Rh6IrB3 [Cmc21] | r2SCAN meta-GGA | magnetic moment per atom 0.0 Bohr magnetons per atom
BaCaPb [P63/mmc] | r2SCAN meta-GGA | magnetic moment per atom 0.0 Bohr magnetons per atom
monoclinic calcium chromium vanadium oxide (Ca$_{2}$CrVO$_{6}$) [P2$_{1}$/c, No. 14] | GGA-PBE | magnetic moment per atom 0.0 Bohr magnetons per atom
hexagonal scandium platinum beryllium silicide (Sc$_{3}$Pt$_{3}$BeSi$_{2}$) [P-62m, No. 189] | r2SCAN meta-GGA | magnetic moment per atom 0.0 Bohr magnetons per atom
monoclinic potassium copper sulfide (KCu$_{3}$S$_{2}$) [C2/m, No. 12] | HSE06 hybrid DFT | magnetic moment per atom 0.0 Bohr magnetons per atom
rhombohedral Ba$_{2}$BiO$_{3}$I [R3, No. 146] | r²SCANh | magnetic moment per atom 0.0 Bohr magnetons per atom
Sb3AsO6 [R-3m] | GGA-PBE | magnetic moment per atom 0.0 Bohr magnetons per atom
cubic XeKr [Fm-3m, No. 225] | GGA-PBE | magnetic moment per atom 0.0 Bohr magnetons per atom